DFT results

| compound | space group | theory | remark | magnetic moment [μB per atom] | observed |
|---|---|---|---|---|---|
| TiRe4Si | Cmmm | DFT-r2SCAN | - | 0.00 | - |
| D019 Mn3Ga | P63/mmc | DFT-r2SCAN | - | 0.96 | saturation moment per atom 0.015 μB (Ni3Sn type (D0_19), 0 K, from saturation magnetization) |
| Ni3(HNO3)2(NO3)6 | P21/c | r²SCAN+U+rVV10 | the magnetic order is undecided | 0.16 | - |
| RbPtGa4Ge2 | P4/mmm | r²SCAN+rVV10 | - | 0.00 | - |